SCAN predicts that Cd3BeS2Se2 (P3m1) has a harmonic mean of the directional hole effective masses of 0.451 m_0.
DFT (r2SCAN) predicts that Y3Sc3FeSb2 (Amm2) has a mean density of states in a window of roughly ±0.2 eV centred on E_F of 0.927 states/eV per atom.
DFT (PBE) gives a sheet of WMoS4 (uniaxial ΔL/L_0 = -0.75% along the in-plane direction orthogonal to a shortest lattice vector) a calculated band gap E_g of 1.83 eV.
DFT (PBEsol) gives Fe3CoNi2 (P4/mmm) ((001) plane strained biaxially by +2%) a mean density of states in a window of roughly ±0.2 eV centred on E_F of 0.924 states/eV per atom, a near-E_F spin polarization of -62.10 % and a largest local magnetic moment (spin contribution) of 2.686 μB.